First-principles data

## rhombohedral Sn4AsSe3 (space group R-3m)
r²SCAN+rVV10 results
density: 6.31 g/cm³
energy above competing phases: 50 meV/atom
cohesive energy: 3.43 eV/atom
states at Fermi level: 0.37 per eV per atom

## Cs2MgGeTe4 (space group I-42m)
r²SCAN+rVV10 results
bulk modulus: 19 GPa